Simulation summary

| Formula | Symmetry | Case | Functional | Remark | Result |
|---|---|---|---|---|---|
| cubic C | Fd-3m, cubic | point defect Na_C, charge -2, spin 1/2, about C3v symmetry, nucleus: C with 4 C at 1.52 to 1.55 Å, 2.23 Å from the atom with the most spin, mean of 3 alike | HSE06 | - | carbon-13 contact hyperfine coupling 44.9 MHz; anisotropic ¹³C HFC A_aniso (A∥ = A_iso + 2A_aniso) 4.59 MHz; net unpaired spin inside the atomic Voronoi polyhedron 0.039 electrons; spin-up minus spin-down s occupation in the atom's PAW sphere 0.006 electrons; l = 1 component of the spin population in the atom's PAW sphere 0.021 electrons |
| 4H-SiC | - | point defect Pt_Si, 4H polytype, charge +1, spin 1/2, on the hexagonal site of Si, about Cs symmetry, nucleus: C with 3 Si at 1.86 to 1.87 Å and 1 Pt at 2.07 Å, 2.07 Å from the atom with the most spin | DD-PBE0 on HSE06 geometries | - | carbon-13 contact hyperfine coupling 38.7 MHz; anisotropic ¹³C HFC A_aniso (A∥ = A_iso + 2A_aniso) 22.4 MHz; net unpaired spin inside the atomic Voronoi polyhedron 0.236 electrons |
| beta-Si3N4 | - | C_Si–Hf_Si pair, charge -3, spin 1/2, about C1 symmetry, nucleus: C with 2 N at 1.38 to 1.42 Å and 1 Si at 1.93 Å, part of the defect and with the most spin | PBEsol on HSE06 geometries | - | carbon-13 contact hyperfine coupling 50.0 MHz; anisotropic ¹³C HFC A_aniso (A∥ = A_iso + 2A_aniso) 45.5 MHz; net unpaired spin inside the atomic Voronoi polyhedron 0.437 electrons |
| α-Al2O3 | - | C_Al–Zn_Al pair, charge +2, spin 1, about C1 symmetry, nucleus: C with 3 O at 1.28 to 1.30 Å, part of the defect, 2.81 Å from the atom with the most spin | r2SCAN on HSE06 geometries | in a test radical the isotropic part was over 25% off the all-electron value | carbon-13 contact hyperfine coupling -0.03 MHz; anisotropic ¹³C HFC A_aniso (A∥ = A_iso + 2A_aniso) 0.45 MHz |
| ferroelectric orthorhombic HfO2 | - | C_O–Ta_Hf pair, charge 0, spin 1/2, on the O site with 3 Hf at a mean 2.10 Å, about C1 symmetry, nucleus: C with 1 Ta at 1.96 Å and 2 Hf at 2.23 to 2.24 Å, part of the defect and with the most spin | PBEsol on HSE06 geometries | this charge is never the stable one; the electron may be partly the host's own | carbon-13 contact hyperfine coupling 31.5 MHz; anisotropic ¹³C HFC A_aniso (A∥ = A_iso + 2A_aniso) 48.7 MHz; net unpaired spin inside the atomic Voronoi polyhedron 0.611 electrons |
| Si2N2O | Cmc21 | C on N's site next to N on O's site, charge -1, spin 1/2, about C1 symmetry, nucleus: C with 3 Si at 1.79 to 1.82 Å, part of the defect and with the most spin | DD-PBE0 on HSE06 geometries | - | carbon-13 contact hyperfine coupling 60.8 MHz; anisotropic ¹³C HFC A_aniso (A∥ = A_iso + 2A_aniso) 65.2 MHz; net unpaired spin inside the atomic Voronoi polyhedron 0.767 electrons |